First-principles data

Q: What does r2SCAN+D3(BJ) give for the (100) surface of YB2C (Pbam) (6.7 Å film)?
A: The work function is 3.05 eV.

Q: What does rVV10 give for a 2D slab of SnMnS4 (P2/m) (2-layer-thick film)?
A: The work function is 6.30 eV.

Q: What does HSE03 give for CuTa (101) (P4/nmm) (10.4 Å thin film)?
A: The work function is 4.51 eV.

Task: estimate the HSEsol result for Sb4Se3Te3 (001) (Immm) (10.8 Å thin film) (remark: doubtful).
Answer: work function 4.46 eV

Q: What does optPBE-vdW give for GaZn3Cu (010) (Cmcm) (17.2 Å thin film)?
A: The work function is 4.32 eV.

Q: What does HSE06 give for MoTa2Ge2Si4 (001) (C2) (19.8 Å thin film)?
A: The work function is 4.20 eV.

Task: estimate the r2SCAN result for IrScY (10-10) (P-62m) (18.3 Å thin film).
Answer: work function 2.92 eV

Task: estimate the PBEsol result for AlGaBAs3 (100) (Imm2) (7.5 Å thin film) (remark: doubtful).
Answer: work function 4.69 eV

Q: What does HSE06 give for NiPt4Co2Fe3 (110) (Pmm2) (4.3 Å thin film)?
A: The work function is 4.73 eV.

Q: What does PBEsol give for Al2CuCo2 (110) (I4/mmm) (8.0 Å thin film)?
A: The work function is 4.67 eV.

Q: What does HSE12 give for a (111)-oriented film of Ni6Y2B (film thickness ~9 Å, plane indexed on the ordered lattice, La replacing the outermost Y atoms)?
A: The work function is 2.92 eV.

Task: estimate the PBEsol result for a (110) film of K2CuO2 (about 11 Å thick (on the ordered crystal's own axes), with Ni for the outermost Cu).
Answer: work function 3.93 eV

Q: What does HISS+SOC give for a (110)-oriented film of SnIrHf (thickness ~9 Å, Pt replacing the outermost Ir atoms) (remark: doubtful: this k-mesh is coarse for a metal)?
A: The work function is 4.51 eV.

Task: estimate the r2SCAN+SOC result for Pt3Rh (111) (Pm-3m) (9.0 Å thin film).
Answer: work function 5.59 eV

Q: What does HISS+SOC give for the (010) surface of Y3CoTe (P21/m) (9.7 Å film)?
A: The work function is 3.05 eV.

Task: estimate the HSE06 result for PtFeTi2 (110) (P4/mmm) (6.0 Å thin film).
Answer: work function 4.41 eV

Task: estimate the PBEsol result for the (001) surface of Pd8GaGe2 (Immm) (5.8 Å film).
Answer: work function 5.05 eV

Q: What does HSE06 give for Ti3Hf2CN4 (110) (I4mm) (8.7 Å thin film)?
A: The work function is 2.45 eV.

Task: estimate the LDA result for Mo2TiHfN4 (010) (C2/m) (5.8 Å thin film).
Answer: work function 3.15 eV

Q: What does PBEsol give for Ga5IrZr3 (10-10) (P-62m) (17.2 Å thin film)?
A: The work function is 3.62 eV.

Task: estimate the PBEsol result for CuPd2La2 (100) (Immm) (4.5 Å thin film).
Answer: work function 2.97 eV

Task: estimate the HSE06 result for a (100)-oriented film of InNi2Lu2 (film thickness ~7 Å).
Answer: work function 3.25 eV

Task: estimate the r2SCAN result for Te-site As in a sheet of WSTe (sublattice concentration 1/12) (remark: doubtful).
Answer: work function 5.31 eV

Task: estimate the PBEsol result for the (100) surface of Ru2Rh3Pt4 (C2/m) (10.9 Å film).
Answer: work function 5.18 eV